First-principles data

Q: What does GFN1-xTB (tight binding) give for a neutral S-on-Se antisite (S_Se) (site 3 of 4) in ordered MoSeTe0.25S0.75 (Cm) (24-atom cell) (remark: doubtful: it relaxed to a cell whose proportions differ from the given one's by over 8%)?
A: The theoretical largest spacing between adjacent energy levels near the Fermi level is 0.819 eV and the theoretical electronic gap between occupied and empty levels is 0.819 eV.

Q: What does GFN1-xTB (tight binding) give for a substitutional P impurity at the Ge site (P_Ge) (site 8 of 8) in ordered Sn0.0625Si0.4375Ge0.5 (P1) (1 in 16)?
A: The theoretical largest spacing between adjacent energy levels near the Fermi level is 0.306 eV and the theoretical electronic gap between occupied and empty levels is 0.000 eV.

Task: estimate the PBE0 result for a substitutional N impurity at the O site (N_O) (4-fold site) in Ni3SO6 (R3) (1 in 24) (remark: not the ground state).
Answer: theoretical largest spacing between adjacent energy levels near the Fermi level 2.290 eV, theoretical electronic gap between occupied and empty levels 2.290 eV, net spin magnetisation per cell 23 μB and maximum local spin moment 1.709 μB

Task: estimate the r2SCAN result for cubic CsO4Cl.
Answer: theoretical largest spacing between adjacent energy levels near the Fermi level 5.981 eV and theoretical electronic gap between occupied and empty levels 5.981 eV

Task: estimate the PBE0 result for ordered In0.25Ga0.25Al0.5N (Pm).
Answer: theoretical largest spacing between adjacent energy levels near the Fermi level 3.623 eV and theoretical electronic gap between occupied and empty levels 3.623 eV

Task: estimate the HSE06 result for ordered Sc0.2In0.6Al0.2N (R3m).
Answer: theoretical largest spacing between adjacent energy levels near the Fermi level 1.451 eV and theoretical electronic gap between occupied and empty levels 1.451 eV

Q: What does HSE06@PBE give for a neutral Mo-on-Te antisite (Mo_Te) (next to 3 Mo) in ordered W0.5Mo0.5STe (P3m1) (24-atom cell)?
A: The theoretical largest spacing between adjacent energy levels near the Fermi level is 0.474 eV, the theoretical electronic gap between occupied and empty levels is 0.474 eV, the net spin magnetisation per cell is 2 μB and the maximum local spin moment is 1.222 μB.

Task: estimate the PBEsol+D3(BJ) result for Mg4AsBr3Cl2 (P31m).
Answer: theoretical largest spacing between adjacent energy levels near the Fermi level 1.879 eV and theoretical electronic gap between occupied and empty levels 1.879 eV